Simulation summary

The etch step (*Si)(*SiH)SiCl2 + HCl(g) → (*Si)SiCl3 + *SiH2 (HCl breaking the Si-Si chain bond; once the site has reacted with 1 HCl) on Si(110), with one H on each top Si atom (1.25 nm² cell) was studied in transition-state theory on r2SCAN+rVV10 (remark: this method missed its lab check on barriers), where its log10 reaction rate (s⁻¹ per free site, from gas, 1 Torr, 25 °C) equals -20.6, its log10 reaction rate (s⁻¹ per free site, from gas, 1 Torr, 250 °C) equals -10.6, its log10 reaction rate (s⁻¹ per free site, from gas, 1 Torr, 600 °C) equals -5.2, its log10(k/s⁻¹) for barrier crossing from the adsorbed state at 25 °C equals -14.3 and its log10(k/s⁻¹) for barrier crossing from the adsorbed state at 250 °C equals -3.3.
Within transition-state theory on RPBE//r2SCAN+rVV10, the etch step (*O)2TiF2 + H2O(g) → (*O)TiF2(OH) + *OH (H2O breaking the Ti-O back bond; once the site has reacted with 1 HF; Ti in place of the reacting Si atom; the site also has a dative bond to *OH) on α-cristobalite SiO2(101) with 4.9 single silanols per nm² (1.63 nm² cell) (remark: r2SCAN+rVV10 missed its lab check on barriers) is found to have a log10 reaction rate (s⁻¹ per free site, from gas, 1 Torr, 25 °C) of -12.9, a log10 reaction rate (s⁻¹ per free site, from gas, 1 Torr, 250 °C) of -6.7 and a log10 reaction rate (s⁻¹ per free site, from gas, 1 Torr, 600 °C) of -3.2.